{"formula": "α-cristobalite SiO2(101) with 4.9 single silanols per nm²", "case": "etch step (*O)3Si(OH) + H2O(g) + H2O(g) → (*O)2Si(OH)2 + *OH + H2O(g) (H2O breaking the Si-O back bond, with a second H2O as the proton's relay), 1.63 nm² cell", "xc": "r2SCAN+rVV10", "lower bound on the imaginary frequency of the transition state [cm^-1]": 398}